Crystal; Symmetry; Theory; Result
strontium digallide; Imma; DFT-r2SCAN; "interband ε2 (3 eV) 20; interband ε2 (5 eV) 4.2"
C26H24Cl2CoN8O10S2; P-1; r²SCAN+rVV10; mean Bader charge (Cl) 3.29 e
C2H6CoO6; P21/c; r²SCAN+U+rVV10; "elastic constant (C11) 57.3 GPa; elastic constant (C12) 23.6 GPa; elastic constant (C13) 28.3 GPa; elastic constant (C22) 32.8 GPa; elastic constant (C23) 24.4 GPa; elastic constant (C33) 45.5 GPa"
C6H7ClO4S; P212121; r²SCAN+rVV10 shifted to the HSE06 gap; "refractive index at long wavelengths 1.66; electronic permittivity 2.75; refractive index at 589 nm 1.68; birefringence at long wavelengths 0.113; birefringence at 589 nm 0.128; Abbe number 48"
LaAgSi2; Cmcm; DFT-r2SCAN; "reflectance (450 nm) 52 %; reflectance (550 nm) 47 %; reflectance (633 nm) 49 %; reflectance (650 nm) 50 %"
SrPa2Se6; P-31m; DFT-HSE06; computed band gap 2.40 eV
IrPdSb6; C2/m; r²SCAN+rVV10; states at the Fermi level 0.41 per eV per atom
Y3IrGe3; C2/m; DFT-r2SCAN; "interband ε2 (0.5 eV) 45; interband ε2 (0.75 eV) 37; interband ε2 (1 eV) 28; interband ε2 (1.25 eV) 21; interband ε2 (1.5 eV) 14; interband ε2 (2 eV) 12"